Calculated properties

Crystal; Case; Theory; Remark; Calculated mean energy of the majority-spin W d level in the gap (above the valence band edge) [eV]; Calculated bottom of the majority-spin W d level in the gap (above the valence band edge) [eV]; Calculated top of the majority-spin W d level in the gap (above the valence band edge) [eV]; Filling of the majority-spin W d level in the gap [%]; Share on W of the majority-spin W d level in the gap [%]
W_Zn-doped MgZnO2 (Pmc21) at 12.5% site fraction, 2.6×10²¹ W/cm³; ordered alloy, neutral dopant supercell, cell not relaxed after doping (undoped r2SCAN lattice), m site, no spin-orbit; LAK on r2SCAN geometries; "not checked against measurements; the host is distorted throughout the cell; another form is close in energy, and other methods may prefer it; the valence band edge is ill-defined"; 2.57; 2.46; 2.66; 100; 72